DFT results

| crystal | symmetry | theory | result |
|---|---|---|---|
| La2GeSi | Pmc21 | r2SCAN | electrons per atom (filled shells, La 5d) 2.2; band centre from the Fermi level (filled shells, La 5d) -1.92 eV; electrons per atom (filled shells, La 4f) 0.1; band centre from the Fermi level (filled shells, La 4f) -1.61 eV; electrons per atom (filled shells, Ge 4s) 1.3; band centre from the Fermi level (filled shells, Ge 4s) -8.57 eV |
| ordered Cd0.2Zn0.8Se | P3m1 | r2SCAN | formation energy -0.81 eV/atom |
| Mg2RhH5 | P4/nmm | r2SCAN | density 3.65 g/cm³ |
| BaLaMn2Se5 | P4/mmm | HSE06 | calculated band gap 0.00 eV |
| Pd5Au6Bi | Immm | r2SCAN | states at the Fermi level 0.31 per eV per atom |
| ErBiO4 | C2/c | r²SCAN shifted to the HSE06 gap | refractive index at 589 nm (along b) 2.37; refractive index at 589 nm (nearly perpendicular to the bc plane) 2.41; refractive index at 589 nm (at 6° from c) 2.50 |
| Ba4Y2Cu5PdO14 | Pmmm | r²SCAN+U | net magnetic moment 0.04 μB/atom |
| Cu15Zn4Ge | P4/mmm | r2SCAN | mean Bader charge (Cu) -0.06 e; mean Bader charge (Zn) 0.23 e; mean Bader charge (Ge) -0.11 e |
| Ag6Zn4Al | Cmcm | r2SCAN | mean Bader charge (Ag) -0.39 e; mean Bader charge (Zn) 0.28 e; mean Bader charge (Al) 1.25 e |
| RbAg2SbS4 | I-42m | r²SCAN+SOC | r2SCAN gap with the coupling 0.70 eV |
| Sc2SbSe | R-3m | r2SCAN | mean Bader basin volume (Sc) 11.9 Å³; mean Bader basin volume (Sb) 36.7 Å³; mean Bader basin volume (Se) 30.9 Å³ |
| BaY2Te4 | Pnma | r²SCAN+rVV10 | band centre from the valence band top (filled shells, Te 5p) -1.98 eV |